We ran CCSD(T)//ωB97X-D3(BJ) on the gas-phase dissociative ionization e⁻ + BH(OMe)2 → BH(OMe) + OCH3⁺ (rearranged) + 2 e⁻ (remark: not checked against measurements) and found that its thermochemical threshold at 0 K is 12.99 eV.
We ran CCSD(T)//ωB97X-D3(BJ) on the gas-phase electron-impact dissociative ionization SiCl2(CO) + e⁻ → CO⁺ + SiCl2 + 2e⁻ (remark: not checked against measurements) and found that its thermochemical threshold at 0 K is 14.02 eV.
When the gas-phase dissociative electron attachment e⁻ + CCl2 → CCl⁻ + Cl is calculated with ωB97M-V//ωB97X-D3(BJ) (remark: not checked against measurements), the thermochemical threshold at 0 K is 2.19 eV.
We ran PBE0-D3(BJ)//ωB97X-D3(BJ) on the gas-phase ion-pair formation e⁻ + pyrrole → C4H4N⁺ (SMILES C1=C[N]C=C1) + H⁻ + e⁻ (remark: not checked against measurements; a ground state's spin is unsure) and found that its thermochemical threshold at 0 K is 12.62 eV.
We ran PBE0-D3(BJ)//ωB97X-D3(BJ) on the gas-phase ion-pair formation e⁻ + ZrCl4(NHMe2) → ZrCl4⁻ + HNMe2⁺ + e⁻ (remark: not checked against measurements) and found that its thermochemical threshold at 0 K is 7.52 eV.
We ran PBE0-D3(BJ)//ωB97X-D3(BJ) on the gas-phase dissociative electron attachment e⁻ + SiF2ClI → SiF2I + Cl⁻ (remark: not checked against measurements) and found that its thermochemical threshold at 0 K is 1.14 eV.
When the reaction InH(NH2)(g) + e⁻ → InH(g) + NH2⁻(g) is calculated with CCSD(T)//ωB97X-D3(BJ) (remark: not checked against measurements), the thermochemical threshold at 0 K is 0.89 eV.
When the gas-phase ion-pair formation e⁻ + Et2S → CH3CHSCH2CH3⁺ + H⁻ + e⁻ (parent molecule: diethyl sulfide) is calculated with PBE0-D3(BJ)//ωB97X-D3(BJ) (remark: not checked against measurements), the thermochemical threshold at 0 K is 9.52 eV.
When the gas-phase dissociative ionization e⁻ + SiCl3(OSiMe3) → SiCl2(OSiMe3) + Cl⁺ + 2 e⁻ is calculated with ωB97M-V//ωB97X-D3(BJ) (remark: not checked against measurements), the thermochemical threshold at 0 K is 17.90 eV.
When the ionizing collision of an electron with a free CF3CH2CH3 molecule producing CF3CH2CH2 + H⁺ + 2e (parent molecule: 1,1,1-trifluoropropane) is calculated with r2SCAN-D4//ωB97X-D3(BJ), the thermochemical threshold at 0 K is 17.73 eV.
When the gas-phase dissociative electron attachment e⁻ + V(O)Me3 → V(O)Me2 + CH3⁻ is calculated with PBE0-D3(BJ)//ωB97X-D3(BJ) (remark: not checked against measurements), the thermochemical threshold at 0 K is 2.41 eV.
When the gas-phase dissociative ionization e⁻ + SiMe3(OEt) → SiMe2(OEt) + CH3⁺ + 2 e⁻ is calculated with B2GP-PLYP-D3(BJ)//ωB97X-D3(BJ) (remark: not checked against measurements), the thermochemical threshold at 0 K is 13.66 eV.
When the gas-phase DEA channel B(CF3)2 + e⁻ → B(CF3)⁻ + CF3 is calculated with PBE0-D3(BJ)//ωB97X-D3(BJ) (remark: not checked against measurements), the thermochemical threshold at 0 K is 2.24 eV.
When the gas-phase dissociative ionization e⁻ + Sb(NMe2)2 → Sb(NMe2)⁺ + NMe2 + 2 e⁻ is calculated with CCSD(T)//ωB97X-D3(BJ) (remark: not checked against measurements), the thermochemical threshold at 0 K is 8.89 eV.
We ran r2SCAN-D4//ωB97X-D3(BJ) on the gas-phase dissociative ionization e⁻ + AlHMe → AlMe + H⁺ + 2 e⁻ (remark: not checked against measurements) and found that its thermochemical threshold at 0 K is 15.81 eV.
When the electron-impact fragmentation of C2F3Cl gas into the cation C2F3⁺ and the atomic anion Cl⁻ (parent molecule: chlorotrifluoroethylene) is calculated with ωB97M-V//ωB97X-D3(BJ) (remark: not checked against measurements; a ground state's spin is unsure), the thermochemical threshold at 0 K is 10.51 eV.
We ran B2GP-PLYP-D3(BJ)//ωB97X-D3(BJ) on the ionizing collision of an electron with a free MoO(OH)2 molecule producing Mo(OH)2 + O⁺ + 2e (remark: not checked against measurements; a ground state's spin is unsure) and found that its thermochemical threshold at 0 K is 20.55 eV.
When the gas-phase dissociative electron attachment e⁻ + MoMeCl2 → MoCl2 + CH3⁻ is calculated with CCSD(T)//ωB97X-D3(BJ) (remark: not checked against measurements), the thermochemical threshold at 0 K is 2.40 eV.
We ran PBE0-D3(BJ)//ωB97X-D3(BJ) on the reaction Al(SiH3)Cl2(g) + e⁻ → Al(SiH3)Cl⁻(g) + Cl(g) (remark: not checked against measurements) and found that its thermochemical threshold at 0 K is 3.08 eV.
When dissociative electron capture by gaseous VCl3I to give VCl3 + I⁻ is calculated with B2GP-PLYP-D3(BJ)//ωB97X-D3(BJ) (remark: not checked against measurements), the thermochemical threshold at 0 K is -0.75 eV.
When the gas-phase dissociative electron attachment e⁻ + ZrO(OH) → Zr(OH) + O⁻ is calculated with CCSD(T)//ωB97X-D3(BJ) (remark: not checked against measurements), the thermochemical threshold at 0 K is 6.26 eV.
We ran B2GP-PLYP-D3(BJ)//ωB97X-D3(BJ) on the W(CO)5⁻ + C2H4⁺ ion-pair channel of gas-phase W(C2H4)(CO)5 under electron impact (remark: not checked against measurements) and found that its thermochemical threshold at 0 K is 9.62 eV.
When the gas-phase dissociative ionization e⁻ + Hf(MeCp)(NMe2) → Hf(NMe2)⁺ + MeCp + 2 e⁻ is calculated with ωB97M-V//ωB97X-D3(BJ) (remark: not checked against measurements; a ground state's spin is unsure; spin-contaminated), the thermochemical threshold at 0 K is 10.03 eV.
When the gas-phase ion-pair formation e⁻ + ZnPh → Zn⁺ + Ph⁻ + e⁻ is calculated with B2GP-PLYP-D3(BJ)//ωB97X-D3(BJ) (remark: not checked against measurements), the thermochemical threshold at 0 K is 9.34 eV.
When ion-pair production in the gas phase (e + MoF5(NCO) → MoF5⁺ + NCO⁻ + e) is calculated with B2GP-PLYP-D3(BJ)//ωB97X-D3(BJ) (remark: not checked against measurements), the thermochemical threshold at 0 K is 9.10 eV.
We ran r2SCAN-D4//ωB97X-D3(BJ) on the electron-impact fragmentation of PH2(NH2) gas into the cation PH(NH2)⁺ and the atomic anion H⁻ (remark: not checked against measurements) and found that its thermochemical threshold at 0 K is 9.91 eV.
When the gas-phase dissociative ionization e⁻ + VO(NH2)3 → VO(NH2)2⁺ + NH2 + 2 e⁻ is calculated with PBE0-D3(BJ)//ωB97X-D3(BJ) (remark: not checked against measurements), the thermochemical threshold at 0 K is 10.88 eV.
We ran r2SCAN-D4//ωB97X-D3(BJ) on the gas-phase dissociative electron attachment e⁻ + InMeF(dmp) → InMeF⁻ + dmp (dmp: 3-dimethylaminopropyl) (remark: not checked against measurements) and found that its thermochemical threshold at 0 K is 1.24 eV.
We ran ωB97M-V//ωB97X-D3(BJ) on the gas-phase dissociative ionization e⁻ + C5F12 → n-C3F7⁺ + C2F5 + 2 e⁻ (parent molecule: perfluoropentane) and found that its thermochemical threshold at 0 K is 12.75 eV.
When the gas-phase dissociative ionization e⁻ + AuMe(N2) → Au(N2) + CH3⁺ + 2 e⁻ is calculated with ωB97M-V//ωB97X-D3(BJ) (remark: not checked against measurements; a ligand is only loosely held, with no true bond), the thermochemical threshold at 0 K is 12.82 eV.
We ran CCSD(T)//ωB97X-D3(BJ) on the reaction IrO3(g) + e⁻ → IrO2⁻(g) + O(g) (remark: not checked against measurements; spin-contaminated) and found that its thermochemical threshold at 0 K is 0.57 eV.
When the gas-phase dissociative electron attachment e⁻ + CoCl2(tmeda) → CoCl2⁻ + tmeda (tmeda: tetramethylethylenediamine) is calculated with ωB97M-V//ωB97X-D3(BJ) (remark: not checked against measurements), the thermochemical threshold at 0 K is -0.26 eV.